{"formula": "hexagonal niobium phosphide", "sg": "#194", "case": "NiAs-type starting geometry", "xc": "r2SCAN", "remark": "doubtful: it includes the strain energy of another functional's geometry", "energy relative to the I41md structure [meV/atom]": 72.84}
{"formula": "trigonal ordered Mg0.5Zn0.5Te", "sg": "#156", "case": "-0.8% (0001) biaxial strain", "xc": "PBEsol", "energy relative to the unstrained cell [meV/atom]": 1.031, "mean in-plane stress, positive in tension [GPa]": -0.633}